[HSE06] Pb₂SrTe₃ in P3̄m1: theoretical band gap = 1.72 eV
[HSE06+BSE] BSe in Fmm2: binding energy of the lowest direct exciton = 0.277 eV, energy of the lowest bright exciton = 3.550 eV, onset of strong absorption (10 per μm) = 3.431 eV, reflectance at 589 nm = 22.79 %, refractive index at 589 nm = 2.827
[PBEsol] WSO6 in Cmmm: formation energy = -1.31 eV/atom
[HSE06] Ga₂In₄N₃As₃ in P4̄m2 (remark: doubtful: it includes the strain energy of another functional's geometry): formation energy = 0.01 eV/atom
[PBEsol] NiPt₂Co₅ in R3m: volume = 11.9 Å³/atom
[HSE06] ordered Cd₀.₂₅Hg₀.₅Zn₀.₂₅Te in P4̄m2: bulk modulus = 42 GPa
[r2SCAN+D3(BJ)] ZrTiVS6 in Cm: density = 3.547 g/cm³, mean distance to the nearest neighbour = 2.388 Å, lattice constant a = 12.90 Å, lattice constant b = 3.504 Å, lattice constant c = 8.251 Å, β of the conventional cell = 106.3 °
[rev-vdW-DF2] GaAl2Se3 in C2/m: electron effective mass = 0.26 m_e
[LDA] ZnSb₂ in P3̄m1: density of states within about 0.2 eV of the Fermi level = 0.432 states/eV per atom, mean Fermi velocity = 8.661 10⁵ m/s
[HSE06] Li14Mn2O9 in P-3, +1% biaxial strain in the (0001) plane: lattice constant a = 5.856 Å, lattice constant c = 7.920 Å, density = 2.478 g/cm³, mean distance to the nearest neighbour = 1.898 Å, shortest distance from O to its first shell of neighbours = 1.868 Å, longest distance from O to its first shell of neighbours = 2.195 Å
[MACE-MPA-0 (machine-learned potential)] Al₆CuPtIr in P4mm: elastic constant C44 = 47.92 GPa, Poisson's ratio (Hill average) = 0.322, longitudinal speed of sound in a polycrystal = 5.401 km/s, transverse speed of sound in a polycrystal = 2.769 km/s, elastic Debye temperature = 358.5 K
[AK13] HfSi₃C₄ in P4̄3m, Imm2 order with 50% unlike pairs: extinction coefficient at 193 nm = 2.217, long-wavelength refractive index (mean over directions) = 2.889, birefringence (extraordinary less ordinary index) = 0.000
[PBEsol] Hg₃Ta in P6̄m2: density = 16.36 g/cm³, mean distance to the nearest neighbour = 2.968 Å, lattice constant a = 3.084 Å, lattice constant c = 9.647 Å, mean distance from the Hg site to its 12 nearest neighbours = 3.051 Å
[LDA] PdPt₂Co in P4/mmm, spins parallel: largest spin moment on one atom = 1.871 μB
[HSE06] Cr₂Ti₂C₃N in R3̄m: density of states within about 0.2 eV of the Fermi level = 0.279 states/eV per atom
[r2SCAN] BiSc₄Se₃ in I4/mmm: elastic constant C33 = 188.0 GPa, elastic constant C44 = 27.95 GPa, Poisson's ratio (Hill average) = 0.268, longitudinal speed of sound in a polycrystal = 4.828 km/s, transverse speed of sound in a polycrystal = 2.717 km/s, elastic Debye temperature = 320.2 K